Simulation summary

Compound  Symmetry  Theory  Remark  ΔH$_{mix}$ relative to PuOCl (P4/nmm) and PuOI (P4/nmm) [meV atom⁻¹]
Pu4O4ICl3  I4mm  PBEsol  doubtful: the cell and its end members may not have kept one structure  30.97